Computed values

B1 NaF, (111) in-plane biaxial strain of -3%
functional: r2SCAN
a-axis length: 4.526 Å
density ρ: 3.014 g/cc
nearest-neighbor distance averaged over all atoms: 2.263 Å
smallest first-neighbour distance of fluorine: 2.263 Å
maximum first-shell bond length around fluorine: 2.263 Å
relative change in the (111) interplanar spacing: 2.220 %
experiment: unstrained NaF (Fm-3m): density = 2.808 g/cm³ (single crystal, 260 K); unstrained NaF (NaCl structure, Fm-3m): a = 4.633 Å (293 K)

As₃PO₄F₄ (space group #1)
functional: HSE06+D3(BJ)
heat of formation: -1.72 eV/atom

Zr₃ZnIn₂ (space group #123)
functional: BEEF-vdW
volume: 21.2 Å³/atom

Ti₄Zr₄BiSb₃ (space group #38)
functional: LDA
remark: doubtful: it includes the strain energy of another functional's geometry
heat of formation: -0.44 eV/atom

Zr₄Ta₄SiGe₃ (space group #38)
functional: PET-MAD-S 1.6 (machine-learned potential)
heat of formation: -0.72 eV/atom

TaB (space group Cmcm)
functional: HSEsol
calculated bandgap: 0.00 eV
experiment: band gap = 0 eV (a metal, no gap)

beta-TaNO (space group #14)
functional: r2SCAN
min. optical phonon freq. at Γ (imag. as negative): 129.7 cm-1
mean clamped-ion dielectric constant: 7.896
directionally averaged long-wavelength refractive index: 2.810

AgAlF₆ (space group #148)
functional: HSE06
remark: doubtful: a missing or small moment may come from starting with too little spin, or none
calculated bandgap: 0.00 eV

PdAgZn₂ (space group #225)
functional: revTPSS
volume: 14.2 Å³/atom

CaLa2SnO6 (space group R3)
functional: HSE06+BSE
n(589 nm) with excitonic effects: 2.086

Mo₃Ru (space group #223)
functional: HSEsol+SOC
calculated bandgap: 0.00 eV
experiment: band gap = 0 eV (A15, a metal, no gap)

SrMn2Sb2 (space group P-3m1)
functional: HSE12s
remark: not the ground state; doubtful: it relaxed to a cell whose proportions differ from the given one's by over 8%
net magnetic moment μ: 2.00 μB per atom

HfFeNiSi2 (space group I-4m2), -2.4% uniaxial strain along [001]
functional: r2SCAN
electronic DOS in a window of about ±0.2 eV centered on the Fermi energy: 0.538 states/eV per atom
E_strain: 7.017 meV per atom
longitudinal stress in uniaxial tension (+) or compression (−): -6.541 GPa

Y₃Ru₂Ni (space group #123), (110) in-plane biaxial strain of -1%
functional: LAK
remark: doubtful
electronic DOS in a window of about ±0.2 eV centered on the Fermi energy: 0.411 states/eV per atom

In₅AlN₄As₂ (space group #156)
functional: PBEsol
volume: 18.1 Å³/atom

PdPt2Bi2 (space group R-3m)
functional: PBEsol
remark: without LO-TO splitting
top zone-centre optical mode: 167 cm-1

Cd₃HgSb₄As₃P (space group #160)
functional: rSCAN
electronic DOS in a window of about ±0.4 eV centered on the Fermi energy: 0.372 states/eV per atom

Rb₂MgH₄ (space group #139)
functional: r2SCAN+D4
heat of formation: -0.36 eV/atom

Cs₂Hg₃Pb₂S₈ (space group #2)
functional: PBEsol
compression modulus: 17 GPa

Cs₂RbCdF₆ (space group #12)
functional: LDA
electronic DOS in a window of about ±0.2 eV centered on the Fermi energy: 0.863 states/eV per atom

Er₂Ni₂Sn (space group #71)
functional: SevenNet-l3i5 (machine-learned potential)
remark: not the ground state; without LO-TO splitting
top zone-centre optical mode: 204 cm-1

CuGa₃P₂Te₂ (space group #115)
functional: SCAN+rVV10
calculated bandgap: 0.47 eV

AlSiCN (space group P3m1), -2.4% biaxial strain in the (0001) plane
functional: r2SCAN
total (electronic + ionic) dielectric constant: 9.1

ScLaPt₂Al₂ (space group #164)
functional: SevenNet-l3i5 (machine-learned potential)
Hill shear modulus: 18.01 GPa
Hill Young's modulus E_H: 50.74 GPa
elastic constant C11: 148.4 GPa
elastic constant C12: 109.3 GPa
elastic constant C13: 75.30 GPa
elastic constant C33: 86.32 GPa